| Formula | Space group | System | Method | Result |
|---|---|---|---|---|
| (11-20) Al1 As3 Ga4 Sb2 surface | #160 | 4.1 Å film | PBEsol | ionization potential 5.1 eV |
| Lu1 O8 Sc1 Ta2 | #5 | V_{Ta}^0 (site 1 of 2), 24-atom cell | r2SCAN | mean outward shift of the defect site's first shell of neighbours 0.315 Å; largest shift of a host atom 0.371 Å |